Simulation summary

Calculations on HfSiO4 [I41/amd] with HSE yield a calculated E_g^dir of 7.66 eV.

With r²SCAN, we obtain for Pd2 Th1 [I4/mmm] a ΔE_f of -0.91 eV atom⁻¹.